| Formula | System | Functional | Remark | Fermi contact hyperfine coupling a_iso of ¹⁷O [MHz] | Uniaxial hyperfine constant b of the oxygen-17 nucleus (A∥ = a + 2b) [MHz] | ¹⁷O CQ [MHz] | EFG asymmetry (Vxx − Vyy)/Vzz | net spin within the atom's Voronoi cell [electrons] | Site-projected net spin of s character (PAW sphere) [electrons] |
|---|---|---|---|---|---|---|---|---|---|
| baddeleyite-type hafnium(IV) oxide | Sc_Hf–La_Hf, charge -1, spin 1/2, about C1 symmetry, nucleus: O with 1 O at 2.11 Å, 3 Hf at 2.16 to 2.18 Å and 1 Sc at 2.63 Å, 2.11 Å from the atom with the most spin | HSE06 hybrid DFT | this charge is never the stable one | -79.6 | -75.0 | -6.80 | 0.16 | 0.458 | 0.013 |